DFT results

compound	space group	system	functional	remark	result
monoclinic Hf4TiC2N3	No. 8	bismuth-on-hafnium substitution (site 2 of 4), site fraction 1/12	r²SCAN	-	near-Fermi-level density of states (DOS, window half-width ≈ 0.4 eV) 0.268 states/eV per atom
rock salt titanium(IV) carbide	No. 225	hafnium-on-titanium substitution, site fraction 1/16	GGA-PBEsol	-	near-Fermi-level density of states (DOS, window half-width ≈ 0.4 eV) 0.159 states/eV per atom
trigonal W2C (tungsten hemicarbide)	No. 162	nitrogen-on-carbon substitution (site 1 of 2), site fraction 1/9	GGA-PBE	-	near-Fermi-level density of states (DOS, window half-width ≈ 0.4 eV) 0.584 states/eV per atom
orthorhombic RuIrO4	No. 65	biaxial ε∥ = -1.5% on (100) ≡ {110}_tet	GGA-PBEsol	-	near-Fermi-level density of states (DOS, window half-width ≈ 0.4 eV) 0.489 states/eV per atom
monoclinic FeCoPtNi	No. 6	-	r²SCAN	-	near-Fermi-level density of states (DOS, window half-width ≈ 0.4 eV) 0.786 states/eV per atom; degree of spin polarisation around EF -60.42 %; maximum local spin moment 3.056 μB
Ta2TiC3	Immm	neutral Ti-on-Ta antisite, 30-atom cell	GGA-PBEsol	-	near-Fermi-level density of states (DOS, window half-width ≈ 0.4 eV) 0.298 states/eV per atom
hexagonal NbW3Se8	No. 187	neutral tungsten vacancy (site 2 of 2), supercell of 36 atoms	GFN1-xTB (tight binding)	-	near-Fermi-level density of states (DOS, window half-width ≈ 0.4 eV) 0.569 states/eV per atom
monoclinic Si8C7Ge	No. 6	-	GGA-PBEsol	-	near-Fermi-level density of states (DOS, window half-width ≈ 0.4 eV) 0.073 states/eV per atom
AlB2-type hafnium diboride	No. 191	neutral boron vacancy, supercell of 24 atoms	GGA-PBE	-	near-Fermi-level density of states (DOS, window half-width ≈ 0.4 eV) 0.237 states/eV per atom
TaVC	P3m1	-	r²SCAN	-	near-Fermi-level density of states (DOS, window half-width ≈ 0.4 eV) 0.417 states/eV per atom
LuOs2	P63/mmc	-	GGA-PBE	-	near-Fermi-level density of states (DOS, window half-width ≈ 0.4 eV) 0.928 states/eV per atom
tetragonal Sr2AsH	No. 123	silicon-on-arsenic substitution, (001) biaxial strain ε∥ = -1% (ordered-cell indexing), 1 of 8 sublattice sites	GGA-PBE	-	near-Fermi-level density of states (DOS, window half-width ≈ 0.4 eV) 0.135 states/eV per atom
trigonal Ag9InGaBi	No. 143	neutral silver vacancy (next to 8 Ag, 1 Bi, 1 Ga and 2 In), supercell of 36 atoms	LDA	-	near-Fermi-level density of states (DOS, window half-width ≈ 0.4 eV) 0.323 states/eV per atom
Cu (copper)	-	-	r²SCAN	doubtful	near-Fermi-level density of states (DOS, window half-width ≈ 0.4 eV) 0.282 states/eV per atom
rhombohedral Hf2PdAl3	No. 166	silver-on-palladium substitution, site fraction 1/4	WC	-	near-Fermi-level density of states (DOS, window half-width ≈ 0.4 eV) 0.783 states/eV per atom
Hf3Ru3BiAs2	P3	neutral Hf vacancy, 27-atom cell	GGA-PBEsol	-	near-Fermi-level density of states (DOS, window half-width ≈ 0.4 eV) 0.432 states/eV per atom
NbTiO4	Cm	-	PW91	doubtful	near-Fermi-level density of states (DOS, window half-width ≈ 0.4 eV) 0.394 states/eV per atom
hexagonal NbMoS4	No. 187	bismuth-on-sulfur substitution (next to 3 Mo), doped with 25% bismuth	LDA	-	near-Fermi-level density of states (DOS, window half-width ≈ 0.4 eV) 0.614 states/eV per atom
Nb2AlC MAX phase	-	gallium-on-aluminum substitution, doped with 12.5% gallium	RPBE	-	near-Fermi-level density of states (DOS, window half-width ≈ 0.4 eV) 0.371 states/eV per atom
tetragonal KNb4O5F	No. 123	boron-on-oxygen substitution (4-fold site), doped with 10% boron	LDA	-	near-Fermi-level density of states (DOS, window half-width ≈ 0.4 eV) 0.363 states/eV per atom
cubic Au2AgSn	No. 225	-	r2SCAN+rVV10	-	near-Fermi-level density of states (DOS, window half-width ≈ 0.4 eV) 0.239 states/eV per atom
In2Ga4AsSb5	Pm	Sn substituting for Sb (site 4 of 5), 20% Sn	GGA-PBEsol	-	near-Fermi-level density of states (DOS, window half-width ≈ 0.4 eV) 0.161 states/eV per atom
orthorhombic Ti (titanium)	No. 65	substitutional hafnium dopant (14-fold site), doped with 2.78% hafnium and biaxially strained by +3% in the (10-10) plane	GGA-PBE	-	near-Fermi-level density of states (DOS, window half-width ≈ 0.4 eV) 1.211 states/eV per atom
orthorhombic LiMg14Sn	No. 38	neutral lithium on the magnesium site (site 7 of 7), supercell of 32 atoms	GGA-PBE	-	near-Fermi-level density of states (DOS, window half-width ≈ 0.4 eV) 0.333 states/eV per atom